DFT results

With DFT-PBEsol, we obtain for RuPt2 (#164) a D(E) averaged from about 0.2 eV below to about 0.2 eV above EF of 1.252 states/eV per atom, a mean carrier speed at the Fermi energy of 4.160 10⁵ m/s, a shear modulus (VRH average) of 122.8 GPa, a Young's modulus E in the Hill approximation of 324.9 GPa, an elastic stiffness c11 of 487.8 GPa and an elastic stiffness c12 of 235.1 GPa. Calculations on MnFeS2 (#115) with rVV10 (remark: doubtful) yield a D(E) averaged from about 0.2 eV below to about 0.2 eV above EF of 0.642 states/eV per atom, a mean carrier speed at the Fermi energy of 1.021 10⁵ m/s, a spin polarisation near the Fermi level of 49.61 %, a shear modulus (VRH average) of 20.38 GPa, a Young's modulus E in the Hill approximation of 50.53 GPa and an elastic stiffness c11 of 81.91 GPa. Calculations on HfIrPdIn (#216) with DFT-r2SCAN yield a D(E) averaged from about 0.2 eV below to about 0.2 eV above EF of 0.544 states/eV per atom, a mean carrier speed at the Fermi energy of 5.133 10⁵ m/s, an orientationally averaged unscreened plasma frequency of 4.896 eV and an orientation-averaged ρλ product of 11.75 10⁻¹⁶ Ω m². With TM, we obtain for Ti3Ir2PtAl3 (#189) a D(E) averaged from about 0.2 eV below to about 0.2 eV above EF of 0.396 states/eV per atom.